DFT results

[ωB97M-V//PBE0-D3(BJ)] gas-phase reaction BBr3(C2H4) → BBr3 + C2H4 (remark: this method missed its lab check; a ligand is only loosely held): bond dissociation enthalpy at 298 K = 6.6 kJ/mol, Gibbs free energy change of the reaction at 298 K and 1 bar = -25 kJ/mol, Gibbs free energy change of the reaction at 500 K and 1 bar = -51 kJ/mol, Gibbs free energy change of the reaction at 700 K and 1 bar = -76 kJ/mol
[PBE0-D3(BJ)] gas-phase reaction Ga(mmp)3 → Ga(mmp)2 + mmp, mmp: 1-methoxy-2-methyl-2-propoxo (remark: not checked against measurements): bond dissociation enthalpy at 298 K = 378.0 kJ/mol, reaction entropy at 298 K and 1 bar = 224 J/(mol K)
[r2SCAN-D4//PBE0-D3(BJ)] gas-phase reaction ZrCl3(Me-amd) → ZrCl2(Me-amd) + Cl, Me-amd: N,N'-dimethylacetamidinato (remark: not checked against measurements): bond dissociation enthalpy at 298 K = 464.5 kJ/mol
[CCSD(T)//PBE0-D3(BJ)] the gas-phase reaction GeCl3(NHtBu) → GeCl3 + NHtBu (remark: not checked against measurements): bond dissociation enthalpy at 298 K = 341.9 kJ/mol
[ωB97M(2)//PBE0-D3(BJ)] gas-phase reaction MoCl2(OH)3 → MoCl(OH)3 + Cl: bond dissociation enthalpy at 298 K = 267.6 kJ/mol
[ωB97M-V//PBE0-D3(BJ)] gas-phase reaction Rh(allyl)(chd) → Rh(allyl) + chd, chd: 1,3-cyclohexadiene (remark: not checked against measurements): bond dissociation enthalpy at 298 K = 229.2 kJ/mol, Gibbs free energy change of the reaction at 298 K and 1 bar = 173 kJ/mol, Gibbs free energy change of the reaction at 500 K and 1 bar = 134 kJ/mol, Gibbs free energy change of the reaction at 700 K and 1 bar = 95 kJ/mol
[r2SCAN-D4//PBE0-D3(BJ)] the gas-phase reaction AlCl2(NSi2H6) → AlCl2 + NSi2H6, NSi2H6: disilylamido (remark: not checked against measurements): bond dissociation enthalpy at 298 K = 435.0 kJ/mol
[ωB97M-V//PBE0-D3(BJ)] gas-phase reaction V(vinyl)4 → V(vinyl)3 + vinyl (remark: not checked against measurements): bond dissociation enthalpy at 298 K = 201.5 kJ/mol, Gibbs free energy change of the reaction at 298 K and 1 bar = 151 kJ/mol, Gibbs free energy change of the reaction at 500 K and 1 bar = 115 kJ/mol, Gibbs free energy change of the reaction at 700 K and 1 bar = 79 kJ/mol
[PBE0-D3(BJ)] the gas-phase reaction CoCp(vtms)(CO) → CoCp(vtms) + CO, vtms: vinyltrimethylsilane (remark: this method missed its lab check; the functionals disagree widely): bond dissociation enthalpy at 298 K = 100.2 kJ/mol, reaction entropy at 298 K and 1 bar = 179 J/(mol K)
[ωB97M(2)//PBE0-D3(BJ)] gas-phase reaction B(tBu)3 → B(tBu)2 + tBu (remark: not checked against measurements): bond dissociation enthalpy at 298 K = 318.8 kJ/mol
[ωB97M(2)//PBE0-D3(BJ)] gas-phase reaction Si(NMe2)3(OCH2CF3) → Si(NMe2)3 + OCH2CF3 (remark: not checked against measurements): bond dissociation enthalpy at 298 K = 524.1 kJ/mol
[PBE0-D3(BJ)] the gas-phase reaction AlCl2 → AlCl + Cl (remark: not checked against measurements): bond dissociation enthalpy at 298 K = 304.7 kJ/mol, reaction entropy at 298 K and 1 bar = 103 J/(mol K)
[ωB97M(2)//PBE0-D3(BJ)] gas-phase reaction ScCp2H → ScCp2 + H (remark: not checked against measurements): bond dissociation enthalpy at 298 K = 291.6 kJ/mol
[CCSD(T)//PBE0-D3(BJ)] gas-phase reaction InHF2 → InHF + F (remark: not checked against measurements): bond dissociation enthalpy at 298 K = 464.0 kJ/mol
[r2SCAN-D4//PBE0-D3(BJ)] gas-phase reaction Ru(C6H6)(cod) → Ru(C6H6) + cod, cod: 1,5-cyclooctadiene (remark: not checked against measurements): bond dissociation enthalpy at 298 K = 373.6 kJ/mol
[PBE0-D3(BJ)] gas-phase reaction Ru(C2Me2)(CO)4 → Ru(CO)4 + butyne, C2Me2: 2-butyne, butyne: 2-butyne (remark: this method missed its lab check): bond dissociation enthalpy at 298 K = 112.4 kJ/mol, reaction entropy at 298 K and 1 bar = 176 J/(mol K)
[r2SCAN-D4//PBE0-D3(BJ)] gas-phase reaction AlMe2(SiMe3) → AlMe2 + SiMe3 (remark: not checked against measurements): bond dissociation enthalpy at 298 K = 260.7 kJ/mol
[CCSD(T)//PBE0-D3(BJ)] the gas-phase reaction WCp(CO)2(NO) → W(CO)2(NO) + Cp (remark: not checked against measurements; a large T1 diagnostic): bond dissociation enthalpy at 298 K = 566.9 kJ/mol
[ωB97M-V//PBE0-D3(BJ)] gas-phase reaction ZrCl4(C2H4) → ZrCl4 + C2H4 (remark: not checked against measurements): bond dissociation enthalpy at 298 K = 21.0 kJ/mol, Gibbs free energy change of the reaction at 298 K and 1 bar = -16 kJ/mol, Gibbs free energy change of the reaction at 500 K and 1 bar = -43 kJ/mol, Gibbs free energy change of the reaction at 700 K and 1 bar = -68 kJ/mol
[ωB97M(2)//PBE0-D3(BJ)] gas-phase reaction PH2I → PH2 + I: bond dissociation enthalpy at 298 K = 211.5 kJ/mol
[PBE0-D3(BJ)] gas-phase reaction Ni(CO)3(N2) → Ni(CO)2(N2) + CO (remark: this method missed its lab check): bond dissociation enthalpy at 298 K = 106.5 kJ/mol, reaction entropy at 298 K and 1 bar = 154 J/(mol K)
[r2SCAN-D4//PBE0-D3(BJ)] gas-phase reaction CrF3 → CrF2 + F: bond dissociation enthalpy at 298 K = 470.1 kJ/mol
[ωB97M-V//PBE0-D3(BJ)] gas-phase reaction Ru(MeCp)(dmpd) → Ru(MeCp) + dmpd, dmpd: 2,4-dimethylpentadienyl (remark: not checked against measurements; unsure, as CCSD(T) disagrees): bond dissociation enthalpy at 298 K = 501.9 kJ/mol, Gibbs free energy change of the reaction at 298 K and 1 bar = 435 kJ/mol, Gibbs free energy change of the reaction at 500 K and 1 bar = 389 kJ/mol, Gibbs free energy change of the reaction at 700 K and 1 bar = 344 kJ/mol
[CCSD(T)//PBE0-D3(BJ)] the gas-phase reaction AgMe → Ag + Me: bond dissociation enthalpy at 298 K = 185.7 kJ/mol